DFT results

1T-ZrS₂, neutral S monovacancy / r²SCAN+rVV10 with the RPA's correction / S vacancy formation energy with RPA correction: 3.64 eV
BiOS (I4/mmm), neutral S monovacancy / r²SCAN+D4 with the RPA's correction / S vacancy formation energy with RPA correction: 0.77 eV